{"formula": "aluminum diffusion along the Σ11 (113)[1-10] symmetric tilt grain boundary in face-centered cubic copper", "xc": "RPBE", "remark": "the same calculation in r2SCAN missed its lab check", "activation energy including any defect formation (along [1-10]) [eV]": 1.12, "activation energy including any defect formation (along [33-2]) [eV]": 1.53, "activation energy in the easiest direction minus the bulk's [eV]": -0.51, "activation energy in the easiest direction minus the bulk's, plus the segregation energy [eV]": -0.57}